Li2MnO4Si (110) (space group Pmn21, orthorhombic) (Mn-terminated, with O beneath, from the bulk band edges) was studied in HSE06 hybrid DFT, where its ionization potential (IP) equals 5.42 eV. Within HSE06 hybrid DFT, CuGaSTe (110) (space group Cc, monoclinic) (Cu-terminated, with Te beneath, from the bulk band edges) is found to have an ionization potential (IP) of 5.49 eV. Within HSE06 hybrid DFT, BiS6Sc3 (001) (space group P21/m, monoclinic) (Sc-terminated, with S beneath, from the bulk band edges) is found to have an ionization potential (IP) of 5.85 eV. Within r2SCAN meta-GGA, AsBaFMn (100) (space group P4/nmm, tetragonal) (AsBaFMn-terminated, with AsBaFMn beneath, from the bulk band edges) is found to have an ionization potential (IP) of 3.44 eV.